crystal, symmetry, case, theory, average DOS within approximately ±0.2 eV of the Fermi level [states/eV per atom]
orthorhombic zirconium ruthenium phosphide (ZrRuP), Pnma, "(001) slab, 10.9 Å thick film", PBEsol, 0.769